Calculated properties

RPBE run on P on the Si sublattice at the (011) twin in C54 TiSi₂, solute coverage 0.88 nm⁻², axes a < b < c (remark: not checked against measurements; the solute's site lies off the boundary plane) finished: segregation energy at the most favorable site relative to the corresponding bulk TiSi₂ site, negative if segregating = 0.03 eV